DFT results

orthorhombic Li2EuYbSb2 [Pmn2_1]; r²SCAN; heat of formation -1.08 eV atom⁻¹
orthorhombic Na4CoO4 [P2_12_12_1]; r²SCAN; mass density 3.12 g/cc; ΔE vs. competing phases 35 meV per atom; cohesive energy of the solid 3.75 eV atom⁻¹; vs measured: Na4CoO4 (triclinic, P-1): density = 2.87 g/cm³ (directly measured, not X-ray density)